Calculations on CdCoO₂ in R-3m (-3.6% biaxial strain in the (11-20) plane, other dimensions held) with DFT (PBEsol) yield a mean NN distance of 2.091 angstrom, a minimum distance from O to its nearest neighbors of 2.036 angstrom and a longest O bond length in the first coordination shell of 2.284 angstrom.
With DFT (PBEsol), we obtain for Ag₃Cd₃Sn₂ in Pmm2 (+0.75% shear strain between [001] and [100]) a mean NN distance of 2.900 angstrom, a minimum distance from Sn to its nearest neighbors of 3.004 angstrom and a longest Sn bond length in the first coordination shell of 3.463 angstrom.
Calculations on Sr₂HfTiO₆ in Amm2 (+2.4% shear strain between [001] and [100]) with DFT (PBE) yield a mean NN distance of 2.086 angstrom, a minimum distance from Sr to its nearest neighbors of 2.658 angstrom and a longest Sr bond length in the first coordination shell of 3.162 angstrom.
Calculations on ZrPtSi in F-43m (-1.5% biaxial strain in the (001) plane, other dimensions held) with DFT (PBE) yield a mean NN distance of 2.626 angstrom, a minimum distance from Si to its nearest neighbors of 2.626 angstrom and a longest Si bond length in the first coordination shell of 2.626 angstrom.
With DFT (PBE), we obtain for MnFeNi6 in P4/mmm (+2% biaxial strain in the (001) plane, other dimensions held) a mean NN distance of 2.528 angstrom, a minimum distance from Ni to its nearest neighbors of 2.516 angstrom and a longest Ni bond length in the first coordination shell of 2.567 angstrom.
With DFT (PBE), we obtain for InGa₂BP₄ in P3m1 (on the lattice of InGa2BAs4) a mean NN distance of 2.356 angstrom and a mean distance between the P site and its first-shell neighbors of 2.453 angstrom.
With DFT (PBEsol), we obtain for Ga₃As₂Sb in P3m1 a mean NN distance of 2.480 angstrom, a unit cell dimension a of 4.113 angstrom, a lattice parameter c of 10.09 angstrom and a mean distance between the gallium site and the 4 closest atoms of 2.521 angstrom.
With DFT (PBEsol), we obtain for PbSiGe₂ in P-4m2 (on the lattice of SnSiGe2) a mean NN distance of 2.468 angstrom and a mean distance between the lead site and the 4 closest atoms of 2.638 angstrom.
Calculations on ZrWSi4 in C2/m (on the lattice of NbWSi4) with DFT (PBE) yield a mean NN distance of 2.604 angstrom and a mean distance between the zirconium site and the 10 closest atoms of 2.715 angstrom.
With DFT (PBE), we obtain for MnP-type FeAs (+2.4% shear strain between [001] and [100]) a mean NN distance of 2.336 angstrom, a minimum distance from As to its nearest neighbors of 2.317 angstrom and a longest As bond length in the first coordination shell of 2.529 angstrom.
Calculations on Bi₂RuFeO₆ in R3 (+4.5% shear strain between [1-100] and [0001]) with DFT (PBEsol) yield a mean NN distance of 2.062 angstrom, a minimum distance from Fe to its nearest neighbors of 1.953 angstrom and a longest Fe bond length in the first coordination shell of 2.186 angstrom.
With DFT (PBEsol), we obtain for BaCaTi₂O₆ in Pmm2 (on the lattice of BaSrTi2O6) a mean NN distance of 2.027 angstrom and a mean distance between the calcium site and the 12 closest atoms of 2.787 angstrom.